Calculated properties

| formula | symmetry | functional | result |
|---|---|---|---|
| Sc3AlN | Pm-3m | G₀W₀@r2SCAN | inelastic lifetime τ of 2 eV electrons in the G0W0 approximation 3.29 fs; inelastic mean free path (IMFP) of 2 eV electrons from G₀W₀ 0.9 nm; inelastic mean free path (IMFP) of 5 eV electrons from G₀W₀ 0.3 nm; hot-hole lifetime at 2 eV (G0W0) 5.1 fs; hole IMFP at 2 eV (G0W0) 1.8 nm |
| Sc₆Se₅ | C2/m | r2SCAN | density ρ 4.72 g/cm3; formation energy with respect to competing phases 58 meV per atom; atomisation energy per atom 4.95 eV/atom; Fermi-level density of states 0.57 per eV per atom |
| Al₃AgAs₂Se₂ | P4̄m2 | HSE06 | HSE06 conduction-band complexity factor 0.9; smallest principal electron effective mass (HSE06) 0.16 m0; me* (HSE06, heaviest direction) 0.20 m0; min[E_CB2(k) − E_CB1(k)] for k near the CBM (HSE06) 0.11 eV; assured n-type complexity factor calculated with the HSE06 hybrid functional 0.9; assured electron density-of-states effective mass (HSE06) 0.17 m0 |
| Hf₇N₈ | P1̄ | G₀W₀@r2SCAN | inelastic lifetime τ of 2 eV electrons in the G0W0 approximation 7.5 fs; inelastic mean free path (IMFP) of 2 eV electrons from G₀W₀ 3.9 nm; inelastic mean free path (IMFP) of 5 eV electrons from G₀W₀ 0.7 nm; hot-hole lifetime at 2 eV (G0W0) 5.4 fs; hole IMFP at 2 eV (G0W0) 3.0 nm |